PdSe2 (Pa-3), Rh substituting for Pd, 1 in 8 | WC | DOS within ~0.4 eV of E_F: 0.547 states/eV per atom
Heusler ScCu2In (Fm-3m) | PBE | DOS within ~0.4 eV of E_F: 0.370 states/eV per atom
Zr2Hf3CN4 (Cm, #8), neutral Zr monovacancy (next to 6 N), 30-atom cell | PBEsol | DOS within ~0.4 eV of E_F: 0.221 states/eV per atom
β-Pd3Mg (Pm-3m, #221), Ce atom occupying a Mg lattice site, 25% Ce | r²SCAN | DOS within ~0.4 eV of E_F: 0.651 states/eV per atom
W3NbS8 (Pmm2, #25), P atom occupying a S lattice site (site 3 of 4), 1 in 16 | PBE+D3(BJ) (remark: doubtful) | DOS within ~0.4 eV of E_F: 0.335 states/eV per atom
GaMoMg14 (Amm2, #38) | PBEsol | DOS within ~0.4 eV of E_F: 0.543 states/eV per atom
PbInTa6 (Pm-3, #200), neutral antisite In on the Pb sublattice, 32-atom cell | PBE (remark: doubtful) | DOS within ~0.4 eV of E_F: 1.135 states/eV per atom
Ni3CdO4, sheet | PBEsol | DOS within ~0.4 eV of E_F: 0.743 states/eV per atom | DOS spin polarization near E_F: -55.13 % | largest local spin magnetic moment μ_spin: 1.033 Bohr magnetons